Simulation summary

compound	system	theory	remark	result
Te-substituted InP (F-43m, 3.12% Te occupancy on the P site, 6.1×10²⁰ cm⁻³)	neutral dopants in a periodic supercell, lattice constants fixed at the undoped r2SCAN+rVV10 values, without SOC	r2SCAN meta-GGA	the same calculation in HSE06 missed its lab check; the sampled k-points may miss some valleys	EF − EV 2.000 eV; increase in the optical absorption threshold energy 0.999 eV; electron Drude effective mass 0.270 m_0; unscreened Drude plasma energy 1.77 eV
P6_3mc GaN with a substitutional Se_N concentration of 9.2×10²⁰ cm⁻³ (2.08% of N sites)	periodically doped with neutral impurities, r2SCAN cell parameters from before doping, excluding SOC	r2SCAN meta-GGA	the same calculation in HSE06 missed its lab check	EF − EV 3.478 eV; increase in the optical absorption threshold energy 1.309 eV; electron Drude effective mass 0.425 m_0; unscreened Drude plasma energy 1.72 eV
S-substituted InP (F-43m, 3.7% S occupancy on the P site, 7.3×10²⁰ cm⁻³)	neutral dopants in a periodic supercell, lattice constants fixed at the undoped r2SCAN+rVV10 values, without SOC	HSE06 on r2SCAN geometries	this method missed its lab check; the Fermi level is uncertain; the sampled k-points may miss some valleys	EF − EV 2.386 eV; increase in the optical absorption threshold energy 1.092 eV
InP (F-43m) with Si on 6.25% of the In sites (1.2×10²¹ cm⁻³)	periodic array of neutral dopants, at the undoped r2SCAN+rVV10 lattice, no spin-orbit coupling	TASK on r2SCAN geometries	the same calculation in HSE06 missed its lab check; the sampled k-points may miss some valleys	EF − EV 2.475 eV; increase in the optical absorption threshold energy 0.774 eV; electron Drude effective mass 0.326 m_0; unscreened Drude plasma energy 2.28 eV
1.56 at.% Bi-substituted Ge (Fd-3m, impurity density 6.8×10²⁰ cm⁻³)	neutral dopants arranged periodically, fixed undoped r2SCAN cell, without spin-orbit interaction, Ec evaluated at L	TASK on r2SCAN geometries	the same calculation in HSE06 missed its lab check; the sampled k-points may miss some valleys	EF − EV 1.139 eV; increase in the optical absorption threshold energy 0.476 eV; electron Drude effective mass 0.175 m_0; unscreened Drude plasma energy 2.32 eV
InAs (F-43m) with Se on 1.56% of the As sites (2.8×10²⁰ cm⁻³)	periodic array of neutral dopants, at the undoped r2SCAN+rVV10 lattice, no spin-orbit coupling	r2SCAN meta-GGA	the same calculation in HSE06 missed its lab check; the sampled k-points may miss some valleys	EF − EV 1.319 eV; increase in the optical absorption threshold energy 1.281 eV; electron Drude effective mass 0.236 m_0; unscreened Drude plasma energy 1.27 eV
Ta-doped InGaZnO₄ (R3m, 6.25% of Ga sites, 7.7×10²⁰ cm⁻³)	Ga/Zn layer-ordered crystal, periodic neutral dopants, pristine r2SCAN cell, no SOC	r2SCAN meta-GGA	the same calculation in HSE06 missed its lab check	EF − EV 3.146 eV; increase in the optical absorption threshold energy 1.425 eV; electron Drude effective mass 0.510 m_0; unscreened Drude plasma energy 2.04 eV
tetragonal SnO₂ (P42/mnm) with 3.12% of the O atoms replaced by F (1.7×10²¹ cm⁻³)	periodically doped with neutral impurities, r2SCAN cell parameters from before doping, excluding SOC	LAK on r2SCAN geometries	the same calculation in HSE06 missed its lab check	EF − EV 3.622 eV; increase in the optical absorption threshold energy 1.670 eV; electron Drude effective mass 0.458 m_0; unscreened Drude plasma energy 2.28 eV
P63mc ZnO containing 1.2×10²¹ cm⁻³ of Si_Zn substitutional defects (2.78% of Zn sites)	periodically doped with neutral impurities, r2SCAN cell parameters from before doping, excluding SOC	r2SCAN meta-GGA	the same calculation in HSE06 missed its lab check	EF − EV 2.786 eV; increase in the optical absorption threshold energy 1.767 eV; electron Drude effective mass 0.573 m_0; unscreened Drude plasma energy 2.38 eV